- Si₂N₂O glass, reaction Si-N + CH3OH → Si-OCH3 + H-N of one molecule with one Si-N bond, at one 1.72 Å bond picked for a low transition state, with the attacked Si bonded to 1 O and 3 N, and the leaving N to 3 Si at angles of 87° and 122° to the bond, with the molecule beside it, before it reacts: r2SCAN+rVV10 (remark: a learned potential made the glass) distance from the attacked Si to the leaving N 1.73 Å, distance from the attacked Si to the molecule's O 2.04 Å, distance from the molecule's O to the transferred H 0.99 Å, distance from the leaving N to the transferred H 3.43 Å